Computed values

Task: estimate the r²SCAN result for FrMgInF6 in Imma.
Answer: electron mass (along b) 0.54 m_e, electron mass (along a) 0.57 m_e and electron mass (along c) 0.61 m_e